Simulation summary

r²SCAN gives decohesion at a (0001) layer of yttrium atoms substituting for ruthenium in Ru (space group P6₃/mmc) (Y areal density 3.95 nm⁻², i.e. 1 per 4 in-plane primitive cells, uncharged cell, interlayer spacing 2.13 Å at the cut) a traction at a rigid opening displacement of 2.2 Å of 7.23 GPa.
r²SCAN gives (100) cleavage with N occupying interstitial sites on the fracture plane in Mo (space group Im-3m) (N areal density 2.52 nm⁻², i.e. 1 per 4 in-plane primitive cells, uncharged cell, interlayer spacing 1.58 Å at the cut) (remark: r2SCAN probably overstates the clean faces' magnetism) a traction at a rigid opening displacement of 0.25 Å of 30.9 GPa, a traction at a rigid opening displacement of 0.45 Å of 38.5 GPa, a traction at a rigid opening displacement of 0.57 Å of 39.5 GPa, a traction at a rigid opening displacement of 0.65 Å of 39.1 GPa, a traction at a rigid opening displacement of 0.9 Å of 35.2 GPa and a traction at a rigid opening displacement of 1.4 Å of 24.8 GPa.
r²SCAN+rVV10 predicts that cleavage along the (0001) plane of MoTe₂ (space group P6₃/mmc) (2H, Te/Te termination, interplanar spacing 3.52 Å at the cut) has a traction at a rigid opening displacement of 1.05 Å of 1.50 GPa, a traction at a rigid opening displacement of 1.4 Å of 1.27 GPa, a traction at a rigid opening displacement of 1.9 Å of 0.89 GPa, a traction at a rigid opening displacement of 2.6 Å of 0.54 GPa and a traction at a rigid opening displacement of 3.6 Å of 0.29 GPa.
r²SCAN gives decohesion at a (100) layer of molybdenum atoms substituting for copper in Cu (space group Fm-3m) (Mo areal density 3.92 nm⁻², i.e. 1 per 4 in-plane primitive cells, uncharged cell, interlayer spacing 1.79 Å at the cut) a traction at a rigid opening displacement of 0.25 Å of 19.1 GPa, a traction at a rigid opening displacement of 0.45 Å of 24.2 GPa, a traction at a rigid opening displacement of 0.59 Å of 25.0 GPa, a traction at a rigid opening displacement of 0.65 Å of 24.9 GPa, a traction at a rigid opening displacement of 0.9 Å of 22.2 GPa and a traction at a rigid opening displacement of 1.4 Å of 13.9 GPa.
r²SCAN predicts that cleavage along the (101) plane of SnO₂ (space group P4₂/mnm) (rutile form, two oxygen-terminated surfaces, layer spacing at the cut 1.03 Å before cleavage) has a traction at a rigid opening displacement of 1.4 Å of 12.0 GPa, a traction at a rigid opening displacement of 1.9 Å of 5.59 GPa, a traction at a rigid opening displacement of 2.6 Å of 1.83 GPa and a traction at a rigid opening displacement of 3.6 Å of 0.39 GPa.
r²SCAN predicts that (100) cleavage with H occupying interstitial sites on the fracture plane in Ir (space group Fm-3m) (hydrogen sheet concentration 27.08/nm², equivalent to 2 in each primitive planar cell, neutral supercell, split at an interlayer distance of 1.92 Å) (remark: the guests by themselves already part the crystal) has a traction at a rigid opening displacement of 2.2 Å of 0.11 GPa.
r²SCAN gives cleavage along the (100) plane of TiRu (space group Pm-3m) (complementary Ti- and Ru-terminated surfaces, initial interplanar distance 1.53 Å at the cleavage plane) (remark: r2SCAN probably overstates the clean faces' magnetism) a traction at a rigid opening displacement of 1.4 Å of 24.2 GPa, a traction at a rigid opening displacement of 1.9 Å of 14.9 GPa, a traction at a rigid opening displacement of 2.6 Å of 7.30 GPa and a traction at a rigid opening displacement of 3.6 Å of 2.47 GPa.